First-principles data

Within r2SCAN+U, alpha-quartz-type FePO4 [P3121] is found to have a modulus of rigidity of 18 GPa and a Young's modulus E of 44 GPa. Within PBEsol+DMFT at 300 K with a fixed double counting, paramagnetic, Ru2VSi [Fm-3m] (double counting: fixed, bands: pbesol, kelvin: 300) is found to have a band gap of the paramagnetic state from DMFT of 0.0 eV, a DMFT mass enhancement of 1.92, an electronic specific heat coefficient γ per formula unit from dynamical mean-field theory of 16.8 mJ/(mol K²), a largest dynamically screened local magnetic moment along a single axis in the paramagnetic phase (DMFT) of 0.56 Bohr magnetons and a largest instantaneous local magnetic moment along one axis from DMFT of 1.92 Bohr magnetons. Within r2SCAN with spin-orbit coupling, Sb2Po2Te [R-3m] is found to have a signed inversion gap at the r2SCAN level (positive if normal, negative if inverted) of -0.77 eV. Nb2N3 [P21/c] (no spin) was studied in DFT-r2SCAN, where its cell volume per atom equals 10.0 Å³/atom. VZn4MgO6 [C2/m] was studied in r2SCAN+U, where its density equals 6.14 g/cm3 and its energy relative to competing phases equals 123 meV per atom. Within r2SCAN+U, TiCu2O4 [C2/m] is found to have a net magnetic moment μ of 0.00 μB per atom. Within DFT (LDA), BiPtNa [P63/mmc] is found to have a B0 of 86 GPa. Within DFT-r2SCAN, the (01-13) Al9MnSi2 surface [P-3m1] is found to have a surface energy per unit area of 0.95 J/m^2. In2GeS5 [C2/m] was studied in DFT-r2SCAN, where its cell volume per atom equals 24.5 Å³/atom. Zr4ThBa2N8 [I4mm] was studied in DFT-r2SCAN, where its net magnetic moment μ equals 0.00 μB per atom. Within DFT-r2SCAN, LaLi6As3 [Pnma] is found to have a density of 3.69 g/cm3 and a cohesive energy Ec of 3.20 eV atom⁻¹. Sc2BiF3 [C2/m] was studied in r2SCAN+rVV10, where its E_f equals -3.02 eV atom⁻¹. Within DFT-r2SCAN, V2ZnSn2 [Amm2] is found to have an E_f of 0.08 eV atom⁻¹. Within r2SCAN+rVV10, beta-KrF2 [P42/mnm] is found to have an E_f of -0.14 eV atom⁻¹. In the lab, KrF2 (solid) shows a formation enthalpy of 20 kJ/mol (298 K). Fe7CoRh6 [P4/mmm] was studied in r2SCAN+DMFT at 600 K with a fixed double counting, where its smaller of the magnetic-ion shares of the valence and conduction band edge states in DMFT, taken as 0 when no gap exists or a wide band sets it equals 0.00 % and its DMFT average long-lived local moment per Fe atom equals 2.72 Bohr magnetons. Within DFT-r2SCAN, Mn3TiHfSi [P63mc] is found to have a modulus of rigidity of 103 GPa and a Young's modulus E of 234 GPa. Within DFT-r2SCAN, the (10-1) surface of Sr4Ca4Ti3Ge5O24 [P1] is found to have a surface energy per unit area of 1.34 J/m^2. ScGeNbO6 [P-1] was studied in DFT-r2SCAN, where its density equals 5.29 g/cm3 and its energy relative to competing phases equals 38 meV per atom. Ca2SBr2 [R-3m] was studied in r2SCAN+rVV10, where its modulus of rigidity equals 14 GPa and its Young's modulus E equals 36 GPa. In2Pt5Ba [Pnma] was studied in DFT-r2SCAN, where its E_f equals -0.63 eV atom⁻¹. ordered Hg0.5Zn0.5F2 [P2/c] was studied in derived from G0W0@HSE06, where its Eg(G0W0) − Eg(HSE06) equals 1.75 eV. Within DFT-r2SCAN, hexagonal CsNiF3 [P63/mmc] is found to have a density of 4.72 g/cm3, an energy relative to competing phases of 5 meV per atom and a cohesive energy Ec of 4.18 eV atom⁻¹. Within DFT-r2SCAN, the (301) Nb2LaO6 surface [Pnma] is found to have a surface energy per unit area of 1.06 J/m^2. BaV2O2F8 [P-1] was studied in DFT-HSE06, where its net magnetic moment μ equals 0.00 μB per atom.